Computed values

Within PBEsol, K2BaMnV2O8 (P-3m1) (+2% biaxial strain in the (11-20) plane) (remark: doubtful: the result may have an error that comes from the set-up or the analysis) is found to have a CBM effective mass of 1.60 mₑ.
Fe2As2N3Br3 (P1) (in the Fe2P2N3Br3 lattice) was studied in MS0, where its CBM effective mass equals 1.12 mₑ.
Zr3Pd4Sb4 (I-42m) was studied in PBEsol, where its CBM effective mass equals 0.52 mₑ.
Na2H4InO4Br (P4/nmm) (in the Na2H4InO4Cl lattice) was studied in SCAN, where its CBM effective mass equals 0.42 mₑ.
Within PBEsol, CdZn6Se7 (R3m) is found to have a CBM effective mass of 0.08 mₑ.
C16H4Br4N4 (P-1) (+2.4% (100) biaxial strain) was studied in vdW-DF2, where its CBM effective mass equals 3.37 mₑ.
Within r²SCAN, CsHS (P21/m) is found to have a CBM effective mass of 0.41 mₑ.
Within rVV10, O1-NiO2 (+1.5% [0001] uniaxial strain) (remark: doubtful: it relaxed to a cell whose proportions differ from the given one's by over 8%) is found to have a CBM effective mass of 0.77 mₑ.
Fr3HBr2 (P-3m1) was studied in HSEsol, where its CBM effective mass equals 0.41 mₑ.
Within GLLB-SC, NaFeAlH6 (P312) (-0.75% biaxial strain in the (0001) plane) is found to have a CBM effective mass of 1.16 mₑ.
Within PBEsol, Ba2SrSb2 (P-3m1) is found to have a CBM effective mass of 0.18 mₑ.
NaLa2TlS4 (P2/m) was studied in PBEsol (remark: doubtful), where its CBM effective mass equals 0.85 mₑ.
TiS3 (P21/m) (under +3% shear between [010] and [001]) was studied in HSE06+D3, where its CBM effective mass equals 0.73 mₑ.
CdSbTe2Cl (C2/m) was studied in SOGGA, where its CBM effective mass equals 0.17 mₑ.
zinc-blende InP (F-43m) (+2.25% shear strain between [001] and [110]) was studied in TASK, where its CBM effective mass equals 0.11 mₑ. When unstrained InP (F-43m) is measured, the electron mass is 0.078 m_e (298 K).
Within r²SCAN, CaGa4O7 (C2/c) is found to have a CBM effective mass of 0.37 mₑ.
CsAlAsH (P3m1) (under biaxial strain of +2.4% in the (0001) plane, other dimensions fixed) was studied in r²SCAN, where its CBM effective mass equals 0.19 mₑ.
Within r²SCAN, Pb2GeS3 (Amm2) (in the Pb2SnS3 lattice) is found to have a CBM effective mass of 0.25 mₑ.
ZnWO4 (P2/c) was studied in GAM, where its CBM effective mass equals 1.48 mₑ.
Within r2SCAN+D3(BJ), SiCl3 (R-3) is found to have a CBM effective mass of 1.44 mₑ.
Within LDA, Cs2SnF6 (Fm-3m) is found to have a CBM effective mass of 0.66 mₑ.
Within vdW-DF-cx, anti-Ruddlesden–Popper Ca4As2O (I4/mmm) (+0.75% biaxial strain in the (100) plane) is found to have a CBM effective mass of 0.27 mₑ.
brownmillerite Sr2In2O5 (Ima2) was studied in r²SCAN, where its CBM effective mass equals 0.32 mₑ.
Within vdW-DF-cx, C8H2Cl4O4 (C2/m) (remark: doubtful) is found to have a CBM effective mass of 2.26 mₑ.